Computed values

[HSE06] wurtzite GaN [P63mc], Ca on Ga's site next to Si on Ga's site, in its lowest form at each charge (remark: not checked against measurements): change in formation energy at a hydrostatic volume change of -1.5% (charge +1, Fermi level at the valence band top) = 106 meV, change in formation energy at a hydrostatic volume change of +1.5% (charge +1, Fermi level at the valence band top) = -106 meV, change in formation energy at -2% biaxial strain in the (001) plane (charge +1, Fermi level at the valence band top) = 350 meV, change in formation energy at +2% biaxial strain in the (001) plane (charge +1, Fermi level at the valence band top) = -247 meV, change in formation energy at -1% strain under uniaxial stress along [100] in the most favourable orientation (charge +1, Fermi level at the valence band top) = 78 meV, change in formation energy at +1% strain under uniaxial stress along [100] in the most favourable orientation (charge +1, Fermi level at the valence band top) = -58 meV
[HSE06] 4H-SiC, Mg_Si-As_Si pair, ground-state configuration in each charge state (remark: not checked against measurements): change in formation energy at a hydrostatic volume change of -1.5% (charge 0) = 204 meV, change in formation energy at a hydrostatic volume change of +1.5% (charge 0) = -201 meV, change in formation energy at -2% biaxial strain in the (001) plane (charge 0) = 449 meV, change in formation energy at +2% biaxial strain in the (001) plane (charge 0) = -487 meV, change in formation energy at -1% strain under uniaxial stress along [100] in the most favourable orientation (charge 0) = 60 meV, change in formation energy at +1% strain under uniaxial stress along [100] in the most favourable orientation (charge 0) = -125 meV
[HSE06] zinc-blende GaAs [F-43m], Ga_As-C_As pair, ground-state configuration in each charge state (remark: the spin is unsure): change in formation energy at a hydrostatic volume change of -1.5% (charge -1, Fermi level at the valence band top) = -134 meV, change in formation energy at a hydrostatic volume change of +1.5% (charge -1, Fermi level at the valence band top) = 120 meV, change in formation energy at -2% biaxial strain in the (001) plane in the most favourable orientation (charge -1, Fermi level at the valence band top) = -410 meV, change in formation energy at +2% biaxial strain in the (001) plane in the most favourable orientation (charge -1, Fermi level at the valence band top) = -61 meV, change in formation energy at -1% strain under uniaxial stress along [110] in the most favourable orientation (charge -1, Fermi level at the valence band top) = -168 meV, change in formation energy at +1% strain under uniaxial stress along [110] in the most favourable orientation (charge -1, Fermi level at the valence band top) = -9 meV
[HSE06] C [Fd-3m], Pt on C's site, in its lowest form at each charge (remark: the spin is unsure): change in formation energy at a hydrostatic volume change of -1.5% (charge 0) = 632 meV, change in formation energy at a hydrostatic volume change of +1.5% (charge 0) = -615 meV, change in formation energy at -2% biaxial strain in the (001) plane in the most favourable orientation (charge 0) = 1260 meV, change in formation energy at +2% biaxial strain in the (001) plane in the most favourable orientation (charge 0) = -1723 meV, change in formation energy at -1% strain under uniaxial stress along [110] in the most favourable orientation (charge 0) = 259 meV, change in formation energy at +1% strain under uniaxial stress along [110] in the most favourable orientation (charge 0) = -608 meV
[HSE06] ordered Hf0.5Zr0.5O2 [Pc], Ti_Hf-Mg_Hf pair, ordered alloy, lowest-energy configuration for each charge state (remark: the pair may not be bound; the supercell may bias an open shell's anisotropy; not checked against measurements): change in formation energy at a hydrostatic volume change of -1.5% (charge -3, Fermi level at the valence band top) = 59 meV, change in formation energy at a hydrostatic volume change of +1.5% (charge -3, Fermi level at the valence band top) = -67 meV, change in formation energy at -2% biaxial strain in the (001) plane (charge -3, Fermi level at the valence band top) = -52 meV, change in formation energy at +2% biaxial strain in the (001) plane (charge -3, Fermi level at the valence band top) = -103 meV, change in formation energy at -1% strain under uniaxial stress along [100] (charge -3, Fermi level at the valence band top) = -61 meV, change in formation energy at +1% strain under uniaxial stress along [100] (charge -3, Fermi level at the valence band top) = 40 meV
[HSE06] β-Si3N4, Mg_Si-C_Si pair, ground-state configuration in each charge state (remark: the supercell may bias an open shell's anisotropy; not checked against measurements): change in formation energy at a hydrostatic volume change of -1.5% (charge -1, Fermi level at the valence band top) = 110 meV, change in formation energy at a hydrostatic volume change of +1.5% (charge -1, Fermi level at the valence band top) = -124 meV, change in formation energy at -2% biaxial strain in the (001) plane (charge -1, Fermi level at the valence band top) = 368 meV, change in formation energy at +2% biaxial strain in the (001) plane (charge -1, Fermi level at the valence band top) = -558 meV, change in formation energy at -1% strain under uniaxial stress along [100] in the most favourable orientation (charge -1, Fermi level at the valence band top) = -62 meV, change in formation energy at +1% strain under uniaxial stress along [100] in the most favourable orientation (charge -1, Fermi level at the valence band top) = -187 meV
[HSE06] o-HfO2 [Pca2_1], La_Hf-C_O pair, ground-state configuration in each charge state (remark: not checked against measurements): change in formation energy at a hydrostatic volume change of -1.5% (charge +1, Fermi level at the valence band top) = 351 meV, change in formation energy at a hydrostatic volume change of +1.5% (charge +1, Fermi level at the valence band top) = -357 meV, change in formation energy at -2% biaxial strain in the (001) plane (charge +1, Fermi level at the valence band top) = 847 meV, change in formation energy at +2% biaxial strain in the (001) plane (charge +1, Fermi level at the valence band top) = -849 meV, change in formation energy at -1% strain under uniaxial stress along [100] (charge +1, Fermi level at the valence band top) = 264 meV, change in formation energy at +1% strain under uniaxial stress along [100] (charge +1, Fermi level at the valence band top) = -267 meV
[HSE06] cubic Y2O3, Zr_Y-Si_Y pair, ground-state configuration in each charge state (remark: the pair may not be bound; not checked against measurements): change in formation energy at a hydrostatic volume change of -1.5% (charge +2, Fermi level at the valence band top) = -262 meV, change in formation energy at a hydrostatic volume change of +1.5% (charge +2, Fermi level at the valence band top) = 242 meV, change in formation energy at -2% biaxial strain in the (001) plane in the most favourable orientation (charge +2, Fermi level at the valence band top) = -378 meV, change in formation energy at +2% biaxial strain in the (001) plane in the most favourable orientation (charge +2, Fermi level at the valence band top) = 308 meV, change in formation energy at -1% strain under uniaxial stress along [110] in the most favourable orientation (charge +2, Fermi level at the valence band top) = -90 meV, change in formation energy at +1% strain under uniaxial stress along [110] in the most favourable orientation (charge +2, Fermi level at the valence band top) = 30 meV
[HSE06] wurtzite AlN, Ti_Al-Mg_Al pair, ground-state configuration in each charge state (remark: not checked against measurements): change in formation energy at a hydrostatic volume change of -1.5% (charge +1, Fermi level at the valence band top) = 158 meV, change in formation energy at a hydrostatic volume change of +1.5% (charge +1, Fermi level at the valence band top) = -156 meV, change in formation energy at -2% biaxial strain in the (001) plane (charge +1, Fermi level at the valence band top) = 313 meV, change in formation energy at +2% biaxial strain in the (001) plane (charge +1, Fermi level at the valence band top) = -326 meV, change in formation energy at -1% strain under uniaxial stress along [100] in the most favourable orientation (charge +1, Fermi level at the valence band top) = 50 meV, change in formation energy at +1% strain under uniaxial stress along [100] in the most favourable orientation (charge +1, Fermi level at the valence band top) = -58 meV
[HSE06] α-Al2O3 [R-3c], H_i-La_Al pair, ground-state configuration in each charge state (remark: not checked against measurements): change in formation energy at a hydrostatic volume change of -1.5% (charge -1, Fermi level at the valence band top) = 575 meV, change in formation energy at a hydrostatic volume change of +1.5% (charge -1, Fermi level at the valence band top) = -564 meV, change in formation energy at -2% biaxial strain in the (001) plane (charge -1, Fermi level at the valence band top) = 1697 meV, change in formation energy at +2% biaxial strain in the (001) plane (charge -1, Fermi level at the valence band top) = -1853 meV, change in formation energy at -1% strain under uniaxial stress along [100] in the most favourable orientation (charge -1, Fermi level at the valence band top) = 217 meV, change in formation energy at +1% strain under uniaxial stress along [100] in the most favourable orientation (charge -1, Fermi level at the valence band top) = -416 meV
[HSE06] rutile GeO2, Pd_Ge center, ground-state configuration in each charge state (remark: not checked against measurements): change in formation energy at a hydrostatic volume change of -1.5% (charge 0) = 80 meV, change in formation energy at a hydrostatic volume change of +1.5% (charge 0) = -75 meV, change in formation energy at -2% biaxial strain in the (001) plane (charge 0) = 83 meV, change in formation energy at +2% biaxial strain in the (001) plane (charge 0) = -30 meV, change in formation energy at -1% strain under uniaxial stress along [100] (charge 0) = 6 meV, change in formation energy at +1% strain under uniaxial stress along [100] (charge 0) = -9 meV
[HSE06] quartz (SiO2) [P3_221], P_Si-Mg_Si pair, ground-state configuration in each charge state (remark: the supercell may bias an open shell's anisotropy; not checked against measurements): change in formation energy at a hydrostatic volume change of -1.5% (charge 0) = 26 meV, change in formation energy at a hydrostatic volume change of +1.5% (charge 0) = -25 meV, change in formation energy at -2% biaxial strain in the (001) plane (charge 0) = 72 meV, change in formation energy at +2% biaxial strain in the (001) plane (charge 0) = -74 meV, change in formation energy at -1% strain under uniaxial stress along [100] in the most favourable orientation (charge 0) = -24 meV, change in formation energy at +1% strain under uniaxial stress along [100] in the most favourable orientation (charge 0) = -48 meV
[HSE06] HfSiO4 [I4_1/amd], Ti_Hf-Si_Hf pair, ground-state configuration in each charge state (remark: the supercell may bias an open shell's anisotropy; not checked against measurements): change in formation energy at a hydrostatic volume change of -1.5% (charge -1, Fermi level at the valence band top) = -230 meV, change in formation energy at a hydrostatic volume change of +1.5% (charge -1, Fermi level at the valence band top) = 176 meV, change in formation energy at -2% biaxial strain in the (001) plane (charge -1, Fermi level at the valence band top) = -926 meV, change in formation energy at +2% biaxial strain in the (001) plane (charge -1, Fermi level at the valence band top) = 534 meV, change in formation energy at -1% strain under uniaxial stress along [100] in the most favourable orientation (charge -1, Fermi level at the valence band top) = -248 meV, change in formation energy at +1% strain under uniaxial stress along [100] in the most favourable orientation (charge -1, Fermi level at the valence band top) = 76 meV
[HSE06] wurtzite ZnO [P6_3mc], Li_i-N_O pair, ground-state configuration in each charge state (remark: not checked against measurements): change in formation energy at a hydrostatic volume change of -1.5% (charge +1, Fermi level at the valence band top) = 100 meV, change in formation energy at a hydrostatic volume change of +1.5% (charge +1, Fermi level at the valence band top) = -103 meV, change in formation energy at -2% biaxial strain in the (001) plane (charge +1, Fermi level at the valence band top) = 148 meV, change in formation energy at +2% biaxial strain in the (001) plane (charge +1, Fermi level at the valence band top) = -232 meV, change in formation energy at -1% strain under uniaxial stress along [100] in the most favourable orientation (charge +1, Fermi level at the valence band top) = 48 meV, change in formation energy at +1% strain under uniaxial stress along [100] in the most favourable orientation (charge +1, Fermi level at the valence band top) = -18 meV
[HSE06] m-ZrO2, Nb_Zr-N_O pair, ground-state configuration in each charge state (remark: the supercell may bias an open shell's anisotropy; not checked against measurements): change in formation energy at a hydrostatic volume change of -1.5% (charge -1, Fermi level at the valence band top) = 13 meV, change in formation energy at a hydrostatic volume change of +1.5% (charge -1, Fermi level at the valence band top) = 15 meV, change in formation energy at -2% biaxial strain in the (001) plane (charge -1, Fermi level at the valence band top) = 80 meV, change in formation energy at +2% biaxial strain in the (001) plane (charge -1, Fermi level at the valence band top) = -18 meV, change in formation energy at -1% strain under uniaxial stress along [100] (charge -1, Fermi level at the valence band top) = 32 meV, change in formation energy at +1% strain under uniaxial stress along [100] (charge -1, Fermi level at the valence band top) = -26 meV